Calculated properties

1. CsAgMoCl6 (P312, trigonal): r2SCAN+U+rVV10 volume per atom 32.7 Å³/atom
2. La7Rh5In6Ge3 (P-6, hexagonal): r2SCAN volume per atom 24.2 Å³/atom